DFT results

r2SCAN ΔSCF on r2SCAN+rVV10 geometries gives a Xe atom (bonded to 2 F) of intact adsorbed XeF2 on fluorinated monoclinic HfO2(-111), with 18.3 F per nm² (coverage 0.76 per nm²) (remark: not checked against measurements; the surface is metastable, as it has a lower form; a bond of the surface opens) a Xe 3d5/2 CLS in the initial-state approximation, relative to Xe bonded to 2 F in an isolated XeF2 molecule of 1.66 eV.